Simulation summary

Task: estimate the ωB97M(2) with measured sublimation enthalpies result for the reaction MoO2Cl2(g) + 3/8 (CH3)2NNH2(g) → Mo(s) + 3/4 CO2(g) + 3/8 N2(g) + 2 HCl(g) + 1/2 H2O(g) (remark: the same calculation in ωB97M-V missed its lab check).
Answer: enthalpy of reaction at 298 K 0.21 eV

Q: What does ωB97M-V with measured sublimation enthalpies and rev-vdW-DF2's formation energy of the solid give for the reaction Ta(CH3O)5(g) + Si2Cl6(g) → TaSi2(s) + 5 CO(g) + 9/2 H2(g) + 6 HCl(g) (remark: this method missed its lab check)?
A: The enthalpy of reaction at 298 K is 11.72 eV.

Task: estimate the ωB97M(2) with measured sublimation enthalpies result for the reaction 1/6 AlH3(N(CH3)3)(g) + IrCl(CO)3(g) → Ir(s) + 1/6 AlCl3(g) + 1/6 N(CH3)3(g) + 3 CO(g) + 1/2 HCl(g) (remark: the same calculation in ωB97M-V missed its lab check).
Answer: enthalpy of reaction at 298 K 1.31 eV

Q: What does ωB97M-V with measured sublimation enthalpies give for Rh(s) growth from the gas-phase reactants Rh(CH<sub>2</sub>CHCH<sub>2</sub>)<sub>3</sub> + 9 HCOOH with 18 CO and 33/2 H<sub>2</sub> as gaseous by-products (remark: this method missed its lab check)?
A: The enthalpy of reaction at 298 K is 12.59 eV.

Q: What does ωB97M-V with measured sublimation enthalpies and rev-vdW-DF2's formation energy of the solid give for the reaction Mo(N(CH3)2)4(g) + 2/3 Si3H8(g) → MoSi2(s) + 4 HN(CH3)2(g) + 2/3 H2(g) (remark: this method missed its lab check)?
A: The enthalpy of reaction at 298 K is -4.38 eV.

Task: estimate the ωB97M(2) with measured sublimation enthalpies and rev-vdW-DF2's formation energy of the solid result for the reaction TiCpCl3(g) + 7/2 SiH3N(CH3)2(g) → TiSi2(s) + 7/2 CH3NCH2(g) + 3/2 SiCl2(g) + 5/2 C2H4(g) + 9/2 H2(g) (remark: the same calculation in ωB97M-V missed its lab check).
Answer: enthalpy of reaction at 298 K 7.30 eV

Q: What does CCSD(T) with measured sublimation enthalpies and rev-vdW-DF2's formation energy of the solid give for the reaction TiCl4(g) + 3 Al(CH3)3(g) → Al3Ti(s) + 5/2 C2H6(g) + 4 CH3Cl(g)?
A: The enthalpy of reaction at 298 K is 2.59 eV.

Task: estimate the ωB97M(2) with measured sublimation enthalpies and rev-vdW-DF2's formation energy of the solid result for the reaction 4/3 AlH3(N(CH3)3)(g) + IrCl(CO)3(g) → IrAl(s) + 1/3 AlCl3(g) + 4/3 N(CH3)3(g) + 3 CO(g) + 2 H2(g) (remark: the same calculation in ωB97M-V missed its lab check).
Answer: enthalpy of reaction at 298 K -0.85 eV

Q: What does ωB97M-V with measured sublimation enthalpies and rev-vdW-DF2's formation energy of the solid give for the reaction Nb(CH3)3Cl2(g) + Si3H8(g) → NbSi2(s) + SiCl2(g) + 5/2 H2(g) + 3 CH4(g) (remark: this method missed its lab check)?
A: The enthalpy of reaction at 298 K is -4.39 eV.

Q: What does CCSD(T) with measured sublimation enthalpies and rev-vdW-DF2's formation energy of the solid give for the reaction Ni(acac)2(g) + Si2H6(g) → NiSi2(s) + 2 CH3C(O)CHCCH2(g) + 2 H2(g) + 2 H2O(g) (acac: acetylacetonate)?
A: The enthalpy of reaction at 298 K is 1.45 eV.

Q: What does ωB97M(2) with measured sublimation enthalpies and rev-vdW-DF2's formation energy of the solid give for the reaction 2 Ni(Me-amd)2(g) + SiH4(g) → Ni2Si(s) + 2 HMe-amd(g) + 2 CH3NCCH2(g) + 2 CH2NH(g) + 2 H2(g) (HMe-amd: N,N'-dimethylacetamidine, Me-amd: N,N'-dimethylacetamidinate) (remark: the same calculation in ωB97M-V missed its lab check)?
A: The enthalpy of reaction at 298 K is 2.60 eV.

Q: What does ωB97M(2) with measured sublimation enthalpies give for the reaction Ru(C6H6)(tmm)(g) + 10/3 HCHO(g) → Ru(s) + 5 C2H2(g) + 10/3 CO(g) + 13/3 H2(g) (tmm: trimethylenemethane) (remark: the same calculation in ωB97M-V missed its lab check)?
A: The enthalpy of reaction at 298 K is 9.58 eV.

Task: estimate the ωB97M-V with measured sublimation enthalpies and rev-vdW-DF2's formation energy of the solid result for the reaction 11/2 [Al(N(CH3)2)3]2(g) + RuF5(g) → RuAl6(s) + 5 Al(N(CH3)2)2F(g) + 23/2 HN(CH3)2(g) + 23/2 CH3NCH2(g) (remark: this method missed its lab check).
Answer: enthalpy of reaction at 298 K 16.94 eV

Q: What does ωB97M-V with measured sublimation enthalpies and rev-vdW-DF2's formation energy of the solid give for the reaction Co(EtCp)2(g) + 2 SiH3N(CH3)2(g) → CoSi2(s) + 2 cyclo[C(CHCH3)CHCHCHCH](g) + 2 HN(CH3)2(g) + 3 H2(g) (remark: this method missed its lab check)?
A: The enthalpy of reaction at 298 K is 0.59 eV.

Task: estimate the ωB97M(2) with measured sublimation enthalpies and rev-vdW-DF2's formation energy of the solid result for the reaction Ta((CH3)3CN)(N(CH3)2)3(g) + 3 Al(CH3)3(g) → Al3Ta(s) + CH3C(CH2)CH3(g) + 3 CH3NCH2(g) + 5/4 C2H4(g) + HCN(g) + 3/2 H2(g) + 11/2 CH4(g) (remark: the same calculation in ωB97M-V missed its lab check).
Answer: enthalpy of reaction at 298 K 3.88 eV

Task: estimate the ωB97M(2) with measured sublimation enthalpies and rev-vdW-DF2's formation energy of the solid result for the reaction 1/2 [Cu(iPr-amd)]2(g) + 2 Al(C2H5)3(g) → CuAl(s) + Al(iPr-amd)(C2H5)2(g) + 4 C2H4(g) + 2 H2(g) (iPr-amd: N,N'-diisopropylacetamidinate) (remark: the same calculation in ωB97M-V missed its lab check).
Answer: enthalpy of reaction at 298 K 1.14 eV

Q: What does ωB97M(2) with measured sublimation enthalpies and rev-vdW-DF2's formation energy of the solid give for the reaction 1/2 [ScBr3]2(g) + 3 [AlI3]2(g) + 6 H2(g) → Al3Sc(s) + 3 AlBrI2(g) + 12 HI(g) (remark: the same calculation in ωB97M-V missed its lab check)?
A: The enthalpy of reaction at 298 K is 14.93 eV.

Q: What does ωB97M(2) with measured sublimation enthalpies and rev-vdW-DF2's formation energy of the solid give for the reaction 3 Ir(C2H4)2Cp(g) + 5 SiH3CH3(g) → Ir3Si5(s) + 3 CpH(g) + 17/2 C2H4(g) + 17/2 H2(g) (remark: the same calculation in ωB97M-V missed its lab check)?
A: The enthalpy of reaction at 298 K is 1.44 eV.

Q: What does ωB97M-V with measured sublimation enthalpies and rev-vdW-DF2's formation energy of the solid give for the reaction Al(C2H5)3(g) + RuO4(g) → RuAl(s) + 3/2 C2H4(g) + 3/2 C2H6(g) + 2 O2(g) (remark: this method missed its lab check)?
A: The enthalpy of reaction at 298 K is -0.77 eV.

Task: estimate the ωB97M(2) with measured sublimation enthalpies and rev-vdW-DF2's formation energy of the solid result for the reaction 2 Rh(CH2CHCH2)(CO)2(g) + 5 Al(CH3)3(g) → Rh2Al5(s) + 21/2 C2H2(g) + 4 CO(g) + 17 H2(g) (remark: the same calculation in ωB97M-V missed its lab check).
Answer: enthalpy of reaction at 298 K 24.10 eV

Task: estimate the ωB97M(2) with measured sublimation enthalpies and rev-vdW-DF2's formation energy of the solid result for the reaction Ti(N(CH3)2)4(g) + 7/2 [AlH(CH3)2]2(g) → TiAl2(s) + 4 Al(N(CH3)2)(CH3)2(g) + AlH2(CH3)(g) + 5 CH4(g) (remark: the same calculation in ωB97M-V missed its lab check).
Answer: enthalpy of reaction at 298 K -1.50 eV

Q: What does ωB97M(2) with measured sublimation enthalpies and rev-vdW-DF2's formation energy of the solid give for WSi<sub>2</sub>(s) formation via WCl<sub>6</sub>(g) + 5 SiH<sub>2</sub>I<sub>2</sub>(g) → WSi<sub>2</sub>(s) + 3 SiCl<sub>2</sub>(g) + 10 HI(g) (remark: the same calculation in ωB97M-V missed its lab check)?
A: The enthalpy of reaction at 298 K is 5.35 eV.

Q: What does ωB97M-V with measured sublimation enthalpies and rev-vdW-DF2's formation energy of the solid give for the reaction 2 RuCl4(g) + 7/3 Si3H8(g) → Ru2Si3(s) + 4 SiCl2(g) + 28/3 H2(g) (remark: this method missed its lab check)?
A: The enthalpy of reaction at 298 K is -10.79 eV.

Q: What does ωB97M(2) with measured sublimation enthalpies and rev-vdW-DF2's formation energy of the solid give for the reaction CoH(PF3)4(g) + 1/2 Si2Cl6(g) + H2(g) → CoSi(s) + 4 PF3(g) + 3 HCl(g) (remark: the same calculation in ωB97M-V missed its lab check)?
A: The enthalpy of reaction at 298 K is 4.97 eV.